According to hybrid DFT (HSE06), AlBr₃ (space group P2₁/c) has a calculated bandgap energy of 5.23 eV.
According to DD-r2SCANH with spin-orbit coupling, InCs₂Cl₄ (space group C2/m) has a calculated bandgap energy of 3.09 eV.
At the hybrid DFT (HSE06) level, ZnSr₂As₂ (space group Pmmn) shows a calculated bandgap energy of 0.78 eV.
According to HSE06 with spin-orbit coupling, ordered SnSe₀.₅S₀.₅ (space group Pmn2₁) has a calculated bandgap energy of 0.97 eV.
At the hybrid DFT (HSE06) level, KP₈ (space group P2/c) shows a calculated bandgap energy of 2.20 eV.
When AgCs2SbBr6 (double perovskite, Fm-3m) is measured, the band gap is 1.64 eV (indirect). According to DD-r2SCANH with spin-orbit coupling, AgCs₂SbBr₆ (space group P3̄m1) has a calculated bandgap energy of 3.80 eV.
Experimentally, SnSrO3 (Pnma) has a band gap of 4.0 eV (approximate value). At the hybrid DFT (HSE06) level, SnSrO₃ (space group Imma) shows a calculated bandgap energy of 3.54 eV.
According to hybrid DFT (HSE06), TlSO₃Cl (space group P3̄m1) has a calculated bandgap energy of 5.63 eV.
According to hybrid DFT (HSE06), Zn₂Na₂AsP (space group P6̄m2) has a calculated bandgap energy of 1.58 eV.
According to DD-r2SCANH with spin-orbit coupling, Hg₂CaF₄ (space group I4/mmm) has a calculated bandgap energy of 3.25 eV.
At the r2SCAN+D4 level, AlGeTe3 (space group P-1) shows a calculated bandgap energy of 0.50 eV.
According to hybrid DFT (HSE06), ordered Cs₂Te₀.₅S₂.₅ (space group Pmn2₁) has a calculated bandgap energy of 2.12 eV.